bismuth(III) arsenate (C2/c, No. 15); r2SCAN+rVV10 with the gap of HSE06, with independent particles; largest principal refractive index in the long-wavelength limit 2.30; single-oscillator energy E<sub>0</sub> 8.3 eV
Hf<sub>4</sub>TiSn<sub>3</sub>O<sub>16</sub> (P2, No. 3), gap: G0W0; r2SCAN with the gap of G₀W₀@r2SCAN, with independent particles; largest principal refractive index in the long-wavelength limit 2.02; single-oscillator energy E<sub>0</sub> 10.4 eV
silicon dioxide (Ibam, No. 72); r2SCAN with the gap of HSE06, with independent particles; largest principal refractive index in the long-wavelength limit 1.51; single-oscillator energy E<sub>0</sub> 15.3 eV
B2CN2 (Pmn21); r2SCAN with the gap of HSE06, with independent particles; largest principal refractive index in the long-wavelength limit 2.13; single-oscillator energy E<sub>0</sub> 13.4 eV